{"compound": "RbKCu₂O₄(010) slab", "space_group": "Amm2, no. 38", "system": "9.4 Å thin film", "method": "DFT-PBEsol", "mean distance to the nearest neighbour [Å]": 2.023, "distance between the film's outermost nuclei [Å]": 7.324, "shortest distance between two atoms [Å]": 1.817}
{"compound": "GaAl4As3Sb2", "space_group": "R3m", "system": "(11-20) surface, 4.2 Å film", "method": "DFT (r2SCAN)", "mean distance to the nearest neighbour [Å]": 2.442, "distance between the film's outermost nuclei [Å]": 2.938, "shortest distance between two atoms [Å]": 2.390}
{"compound": "PtNiSi₂(100) slab", "space_group": "Pmn2₁, no. 31", "system": "5.3 Å thin film", "method": "DFT-PBE", "mean distance to the nearest neighbour [Å]": 2.306, "distance between the film's outermost nuclei [Å]": 3.362, "shortest distance between two atoms [Å]": 2.248}
{"compound": "LiAlS2", "space_group": "R3m", "system": "(11-20) surface, 3.8 Å film", "method": "DFT-PBE", "mean distance to the nearest neighbour [Å]": 2.335, "distance between the film's outermost nuclei [Å]": 2.045, "shortest distance between two atoms [Å]": 2.296}
{"compound": "KGaF₄(100) slab", "space_group": "I4̄m2, no. 119", "system": "14.9 Å thin film", "method": "DFT-PBEsol", "remark": "doubtful: the pseudopotential, basis or grid may have caused an error", "mean distance to the nearest neighbour [Å]": 1.968, "shortest distance between two atoms [Å]": 1.830}
{"compound": "Fe₂CoNi(110) slab", "space_group": "P4/mmm, no. 123", "system": "4.0 Å thin film", "method": "DFT (LDA)", "remark": "doubtful: the cells may differ in a second way, such as a distortion that only some of them made, so their differences needn't come from the stated change", "mean distance to the nearest neighbour [Å]": 2.318, "distance between the film's outermost nuclei [Å]": 2.172, "shortest distance between two atoms [Å]": 2.307}
{"compound": "Ga₃SbAs₂(112̄0) slab", "space_group": "P3m1, no. 156", "system": "8.4 Å thin film", "method": "DFT-PBE", "mean distance to the nearest neighbour [Å]": 2.506, "distance between the film's outermost nuclei [Å]": 7.276, "shortest distance between two atoms [Å]": 2.459}
{"compound": "ZrMoP₂(112̄0) slab", "space_group": "P6̄m2, no. 187", "system": "8.2 Å thin film", "method": "DFT-PBEsol", "mean distance to the nearest neighbour [Å]": 2.437, "distance between the film's outermost nuclei [Å]": 6.515, "shortest distance between two atoms [Å]": 2.354}
{"compound": "PtNiAl₂(110) slab", "space_group": "Pmmm, no. 47", "system": "4.2 Å thin film", "method": "DFT-PBE", "mean distance to the nearest neighbour [Å]": 2.505, "distance between the film's outermost nuclei [Å]": 2.205, "shortest distance between two atoms [Å]": 2.470}
{"compound": "Ta₂TiC₃(001) slab", "space_group": "Immm, no. 71", "system": "4.7 Å thin film", "method": "DFT-PBE", "mean distance to the nearest neighbour [Å]": 2.170, "distance between the film's outermost nuclei [Å]": 3.169, "shortest distance between two atoms [Å]": 2.118}
{"compound": "Ti2O", "system": "(10-10) film, about 10 Å thick, with Ge for the outermost Ti", "method": "DFT-PBE", "mean distance to the nearest neighbour [Å]": 2.123, "height between the outermost atoms [Å]": 9.503, "distance from a replaced site to the nearest atom of the rest of the film [Å]": 2.521}
{"compound": "Co", "system": "(111) thin film, ≈10 Å thick, Co → Cu substitution at the outermost Co sites", "method": "DFT-PBE", "mean distance to the nearest neighbour [Å]": 2.443, "height between the outermost atoms [Å]": 8.343, "distance from a replaced site to the nearest atom of the rest of the film [Å]": 2.570}
{"compound": "ThPb", "space_group": "R-3m", "system": "(11-20) surface, 3.5 Å film", "method": "DFT (r2SCAN)", "mean distance to the nearest neighbour [Å]": 3.264, "distance between the film's outermost nuclei [Å]": 1.516, "shortest distance between two atoms [Å]": 3.263}
{"compound": "GaS", "space_group": "P6̄m2, no. 187", "system": "two-dimensional crystal, 1 monolayer", "method": "PBE+D3(BJ)", "mean distance to the nearest neighbour [Å]": 2.357, "height between the outermost atoms [Å]": 4.671, "lattice constant a [Å]": 3.606}
{"compound": "Mg2Pb", "space_group": "P-3m1", "system": "(10-10) surface, 11.7 Å film", "method": "DFT (r2SCAN)", "mean distance to the nearest neighbour [Å]": 3.043, "distance between the film's outermost nuclei [Å]": 9.422, "shortest distance between two atoms [Å]": 3.012}
{"compound": "Hf₄PtS₈Se₂", "space_group": "Cm, no. 8", "system": "two-dimensional crystal, 1 monolayer", "method": "PBE+D3(BJ)", "mean distance to the nearest neighbour [Å]": 2.516, "height between the outermost atoms [Å]": 3.333, "lattice constant a [Å]": 3.636, "lattice constant b [Å]": 30.58}
{"compound": "TiRuO₄(100) slab", "space_group": "Cmmm, no. 65", "system": "6.5 Å thin film", "method": "DFT-PBEsol", "mean distance to the nearest neighbour [Å]": 1.870, "distance between the film's outermost nuclei [Å]": 5.940, "shortest distance between two atoms [Å]": 1.818}
{"compound": "CsLiBr₂(100) slab", "space_group": "P4/nmm, no. 129", "system": "10.5 Å thin film", "method": "DFT-PBE", "mean distance to the nearest neighbour [Å]": 2.791, "distance between the film's outermost nuclei [Å]": 8.198, "shortest distance between two atoms [Å]": 2.447}
{"compound": "CuIn₄(110) slab", "space_group": "Ccce, no. 68", "system": "5.4 Å thin film", "method": "DFT-PBEsol", "mean distance to the nearest neighbour [Å]": 2.643, "distance between the film's outermost nuclei [Å]": 3.208, "shortest distance between two atoms [Å]": 2.445}
{"compound": "Pb₅S₄Se(010) slab", "space_group": "Immm, no. 71", "system": "8.9 Å thin film", "method": "DFT-PBEsol", "mean distance to the nearest neighbour [Å]": 2.875, "distance between the film's outermost nuclei [Å]": 5.991, "shortest distance between two atoms [Å]": 2.836}
{"compound": "BN", "space_group": "P6̄m2, no. 187", "system": "two-dimensional crystal, 3-layer stack", "method": "rev-vdW-DF2", "mean distance to the nearest neighbour [Å]": 1.449, "height between the outermost atoms [Å]": 6.542, "mean spacing of the layers [Å]": 3.271}
{"compound": "Hg2SeTe", "space_group": "R3m", "system": "(11-20) surface, 4.5 Å film", "method": "DFT-PBEsol", "mean distance to the nearest neighbour [Å]": 2.633, "distance between the film's outermost nuclei [Å]": 2.951, "shortest distance between two atoms [Å]": 2.584}
{"compound": "YTaO4", "space_group": "I-4m2", "system": "(100) surface, 8.0 Å film", "method": "DFT-PBE", "mean distance to the nearest neighbour [Å]": 1.981, "distance between the film's outermost nuclei [Å]": 6.922, "shortest distance between two atoms [Å]": 1.826}
{"compound": "corundum-type Ti₂O₃(0001) slab", "system": "9.3 Å thin film", "method": "DFT-PBEsol", "mean distance to the nearest neighbour [Å]": 1.927, "distance between the film's outermost nuclei [Å]": 7.911, "shortest distance between two atoms [Å]": 1.819}
{"compound": "TaInPI", "space_group": "P3m1", "system": "sheet, 2 layers", "method": "rev-vdW-DF2", "mean distance to the nearest neighbour [Å]": 2.618, "height between the outermost atoms [Å]": 15.95, "mean spacing of the layers [Å]": 9.841}
{"compound": "PbSiGe₂(100) slab", "space_group": "Pmn2₁, no. 31", "system": "8.4 Å thin film", "method": "DFT-PBE", "mean distance to the nearest neighbour [Å]": 2.512, "distance between the film's outermost nuclei [Å]": 7.372, "shortest distance between two atoms [Å]": 2.396}
{"compound": "CdHgS₂(100) slab", "space_group": "Pmn2₁, no. 31", "system": "8.3 Å thin film", "method": "DFT-PBEsol", "mean distance to the nearest neighbour [Å]": 2.475, "distance between the film's outermost nuclei [Å]": 6.572, "shortest distance between two atoms [Å]": 2.440}
{"compound": "NiAs-type NiBi(112̄0) slab", "system": "8.2 Å thin film", "method": "DFT (r2SCAN)", "mean distance to the nearest neighbour [Å]": 2.599, "distance between the film's outermost nuclei [Å]": 6.247, "shortest distance between two atoms [Å]": 2.567}
{"compound": "MgZn₂O₃(010) slab", "space_group": "Imm2, no. 44", "system": "4.8 Å thin film", "method": "DFT-PBEsol", "mean distance to the nearest neighbour [Å]": 1.882, "distance between the film's outermost nuclei [Å]": 3.177, "shortest distance between two atoms [Å]": 1.852}
{"compound": "GeSnO₄(010) slab", "space_group": "Cmmm, no. 65", "system": "10.0 Å thin film", "method": "DFT-PBE", "mean distance to the nearest neighbour [Å]": 1.957, "distance between the film's outermost nuclei [Å]": 9.128, "shortest distance between two atoms [Å]": 1.873}
{"compound": "LaFeSi(100) slab", "space_group": "P4/nmm, no. 129", "system": "8.1 Å thin film", "method": "DFT-PBEsol", "remark": "doubtful", "mean distance to the nearest neighbour [Å]": 2.431, "distance between the film's outermost nuclei [Å]": 6.555, "shortest distance between two atoms [Å]": 2.253}
{"compound": "wurtzite HgTe", "space_group": "P63mc", "system": "(10-10) surface, 4.0 Å film", "method": "DFT-PBEsol", "mean distance to the nearest neighbour [Å]": 2.753, "distance between the film's outermost nuclei [Å]": 2.087, "shortest distance between two atoms [Å]": 2.753}